DFT results

SnCSi4 (P1)
functional: DFT-PBEsol
bulk modulus: 101 GPa

Ge2MoO6Si, freestanding sheet
functional: rVV10
net magnetic moment: 0.20 μB/atom

BMgNaO3 (C2/c), neutral magnesium antisite on the sodium site (MgNa), 36-atom cell, from the pure elements
functional: DFT-r2SCAN
formation energy: 2.81 eV

ordered In0.5Al0.5P (Cm)
functional: PBEsol+D3(BJ)
hole mass (harmonic mean over directions): 0.311 m_e

CHfN2Ti2 (Immm), (010) surface plane, 8.9 Å film
functional: DFT-PBEsol
density of states within about 0.2 eV of the Fermi level: 0.317 states/eV per atom

BrSb2ScSe4, freestanding sheet
functional: DFT-HSE06
electron affinity: 4.07 eV

Al3As6Ga2In (P1)
functional: HSE06+D3(BJ)
calculated band gap: 1.93 eV

FeNi2GaN (P4/mmm)
functional: DFT-PBE
net magnetic moment: 0.41 μB/atom

Ni7Sn4 (P-6m2), neutral Sn vacancy (8-fold site), 33-atom cell
functional: DFT-r2SCAN
density of states within about 0.4 eV of the Fermi level: 0.624 states/eV per atom

AsCoLi (P4/nmm), (001) surface plane, 6.1 Å film
functional: DFT-PBE
remark: doubtful: it includes the strain energy of another functional's geometry
surface energy: 0.36 J/m2

AlAsIn2Sb2 (P3m1), (11-20) surface plane, 11.1 Å film
functional: HSEsol
ionization energy: 5.25 eV

Sc3Al2GaN6 (R3), neutral N vacancy (site 2 of 4), 24-atom cell
functional: AM05
remark: doubtful: the moment doesn't fit the electron count, so bands are partly filled on this k-mesh
net spin moment of the cell: 0.878 μB
largest spin moment on one atom: 0.131 μB

BaS2Sn (P21/c), (010) surface plane, 6.2 Å film
functional: DFT-PBE
calculated smallest direct gap: 1.998 eV
experiment: bulk BaS2Sn (monoclinic, P21/c): band gap 2.4 eV

BiSbSeTe2 (R3m), freestanding sheet, 3 layers
functional: DFT (LDA)
remark: doubtful
ionization energy: 5.01 eV

β-Ga2O3, (100) surface plane, 12.1 Å film
functional: PBE0@PBE
ionization energy: 8.79 eV

CoFeSi2 (P21), (100) surface plane, 4.4 Å film
functional: HSE03
net magnetic moment: 0.67 μB/atom